{"formula": "ScHf6Pt7Ge7", "sg": "R3", "case": "neutral Hf vacancy, Hf-rich", "xc": "DFT-r2SCAN", "E_form [eV]": 4.66}